DFT results

beta-Ga2Se3 in Cc
functional: rev-vdW-DF2
net magnetic moment: 0.00 μB/atom

cubic perovskite SnRbBr₃ in No. 221
functional: r2SCAN+rVV10
net magnetic moment: 0.00 μB/atom

rhombohedral TiPdF₆ in No. 148
functional: DFT-PBE
computed least direct gap: 1.38 eV

tetragonal AgY₂Li₂ in No. 129
functional: DFT-PBE
density: 4.18 g/cm³
energy above competing phases: 28 meV/atom
cohesive energy: 2.93 eV/atom
states at Fermi level: 0.92 per eV per atom

orthorhombic EuLaO₂Se in No. 63
functional: DFT-r2SCAN
formation energy: -3.06 eV/atom

AuGaBi in Cmce
functional: DFT-PBE
formation energy: -0.11 eV/atom

tetragonal Cs₂Se in No. 136
functional: DFT-HSE06
computed band gap: 1.83 eV

rhombohedral ordered Cs₀.₅Rb₀.₅H in No. 166, start: HSE06
functional: G0W0 from HSE06
least direct gap by G0W0 from HSE06: 5.27 eV
excess of the least direct gap over the band gap by G0W0 from HSE06: 0.05 eV

BaMg2P2 in I4/mmm
functional: DFT-HSE06
computed least direct gap: 1.95 eV

tetragonal ZrBaN₂ in No. 129
functional: r2SCAN+rVV10
volume: 18.1 Å³/atom

Heusler AlZrPd₂ in No. 225
functional: DFT-r2SCAN
bulk modulus: 160 GPa

monoclinic Ti₂MnBr₆ in No. 12
functional: r2SCAN+U+rVV10
volume: 27.1 Å³/atom